Computed values

Hf2TiSb (space group I-4, no. 82) by r²SCAN → transport spin polarisation Pt (negative for minority spin) 0.0 %, smallest principal plasma frequency 1.00 eV, largest plasma energy ħω_p along any direction 1.87 eV, resistivity–mean free path product 46.2 10⁻¹⁶ Ω m², resistivity–mean free path product along the most favorable axis 27.8 10⁻¹⁶ Ω m², resistivity times electron mean free path along the axis where the product is largest 69.2 10⁻¹⁶ Ω m²
Hf2CoGa8 (space group P4/mmm) by r²SCAN → transport spin polarisation Pt (negative for minority spin) 0.0 %, smallest principal plasma frequency 3.20 eV, largest plasma energy ħω_p along any direction 5.98 eV, resistivity–mean free path product 13.3 10⁻¹⁶ Ω m², ρλ product along the best axis 10.5 10⁻¹⁶ Ω m², resistivity times electron mean free path along the axis where the product is largest 28.7 10⁻¹⁶ Ω m²